amorphous HfAl2O5, reaction Al-O + H2O → Al-OH + H-O of one molecule with one Al-O bond, at one 1.71 Å bond picked for a low transition state, with the attacked Al bonded to 4 O, and the leaving O to 2 Al and 1 Hf at angles of 123° and 128° to the bond by PBE0-D3(BJ) on r²SCAN+rVV10 geometries (remark: a learned potential made the glass) → calculated HOMO–LUMO gap at Γ of the initial molecule-free cell 6.58 eV, calculated Γ-point band gap of the supercell in the pre-reaction complex 6.66 eV
gaseous Mg(OMe)2, name: dimethoxomagnesium by ωB97X-D3(BJ) → Mg partial atomic charge (Hirshfeld) 0.82 e, Hirshfeld fragment charge of each methoxido ligand -0.41 e
amorphous SiO₂ (densified), one He atom by transition-state theory on r²SCAN on r²SCAN+rVV10 geometries (remark: not checked against measurements; the glass is a bond-switching model; uncertain by an order of magnitude or more; a real film may be far more permeable) → base-10 logarithm of the dilute-gas permeability P in mol/(m s Pa) at 25 °C, median across 5 cells -22.9, base-10 logarithm of the dilute-gas permeability P in mol/(m s Pa) at 200 °C, median across 5 cells -19.3, base-10 logarithm of the dilute-gas permeability P in mol/(m s Pa) at 400 °C, median across 5 cells -17.5, base-10 logarithm of the dilute-gas permeability P in mol/(m s Pa) at 900 °C, median across 5 cells -15.7
an isolated pair of neutral Zr and Mo atoms, lowest electronic state found, relative to the separate atoms by scalar-relativistic MP2 (remark: not checked against measurements) → pair interaction energy at an interatomic distance of 1.1 Å 108.7 eV, pair interaction energy at an interatomic distance of 1.2 Å 63.80 eV, pair interaction energy at an interatomic distance of 1.3 Å 35.87 eV
InGaZnO₄ (indium gallium zinc oxide) (P2/m), lithium replacing zinc (LiZn), with its cations ordered, net spin 2 μB at charge +1 and 1 μB at charge 0 by DD-r²SCAN (remark: such values missed their lab check) → vertical PL energy, conduction band electron captured by the defect at q = +1 1.90 eV, vertical optical ionization energy, hole to the valence band, initial charge state +1 2.18 eV
TiSi2 (Fddd), Ru on Si's site, rich limits set by the pure elements or spontaneous vacancies, ignoring other compounds by r²SCAN (remark: not checked against measurements) → E_sol(Ru), Ti-rich, μ_Ru = E_bulk(Ru) 0.46 eV, E_sol(Ru), Si-rich, μ_Ru = E_bulk(Ru) 1.25 eV
gas-phase reaction S(NEt2)2 → SH(NEt2) + EtN=CHMe by CCSD(T)//PBE0-D3(BJ) (remark: not checked against measurements) → ΔH_298K for the reaction 31.5 kJ mol⁻¹
Ni₂Al₃ (P3̄m1), interstitial nickel (Niᵢ) by GGA-PBEsol (remark: not checked against measurements) → effective formation energy at 300 °C and exact stoichiometry 0.53 eV
Si(001)-(2×1):H surface (termination intact outside the sites involved), band of the Si-Cl stretch of Cl bonded to Si (2 modes per cell) at the reacting site after the step SiH2Cl2(g) → SiH2Cl* + Cl* (at the two atoms of one dimer (bare Si and bare Ge)), 2.4 nm² cell by r²SCAN+rVV10 (remark: the product may have lower forms) → mean bond distance of the stretching bonds 2.066 Å, Cartesian force constant of the bonded pair projected onto the bond axis 14.3 eV/Å²
loss of one H atom from adsorbed HCN to the Hf/N-terminated HfN(100) surface, leaving CN* and H* by r²SCAN+rVV10//rev-vdW-DF2 (remark: the same calculation in rev-vdW-DF2 missed its lab check) → transition-state level on the energy profile, with the gas-phase reactant as zero -1.38 eV
the gas-phase reaction GaMe2(NH2) → GaMe(NH2) + Me by CCSD(T)//PBE0-D3(BJ) (remark: not checked against measurements) → BDE_298 324.4 kJ mol⁻¹
pristine Al(111), adsorbed product of the step MoCl4* → MoCl3* + Cl* (earlier: MoCl5 dissociates at its bond to Cl), coverage 0.91 per nm² by r²SCAN on r²SCAN+rVV10 geometries (remark: the product may have lower forms) → Φ_(surface+adsorbate) 5.11 eV
rutile-type TiO₂ with 2 substitutional Al on the Ti sublattice and 1 vacancy on the O sublattice per 8-formula-unit cell, lowest arrangement found, (001) film at -1% biaxial strain, space group Cm by LDA (remark: not checked against measurements) → E(strained) − E(stress-free) 6.1 meV per formula unit, mean in-plane stress (positive for tension) -3.4 GPa
gas-phase reaction Zr(NMe2)(OiPr)3 → Zr(OiPr)3 + NMe2 by ωB97M-V//PBE0-D3(BJ) (remark: not checked against measurements) → BDE_298 357.1 kJ mol⁻¹, ΔG (298 K, 1 bar) 295 kJ mol⁻¹, ΔG (500 K, 1 bar) 251 kJ mol⁻¹, ΔG (700 K, 1 bar) 208 kJ mol⁻¹
gas-phase oxidative-addition intermediate (reactants RhCl₃ + SiH₄, product RhH(SiH₃)Cl₃), singlet, with both the old and the new bonds by r²SCAN-D4//ωB97X-D3(BJ) (remark: not checked against measurements; a ground state's spin is unsure) → 298 K enthalpy referenced to the isolated reactants -79.5 kJ mol⁻¹
polar orthorhombic (Pca21) ZrO2 with Y on 6.25% of the cation sites and compensating vacancies on 1.56% of the O sites, (001) film at -2% biaxial strain, one quasi-random Zr30Y2O63 cell, uniform polarization reversal through the tetragonal structure by r²SCAN+rVV10 → volume per cation at the transition state 33.32 Å^3, calculated bandgap (at the transition state) 4.05 eV